Calculated properties

Within DFT (PBEsol), In3Al2BN6 (space group P31m) is found to have a calculated bandgap energy of 0.78 eV.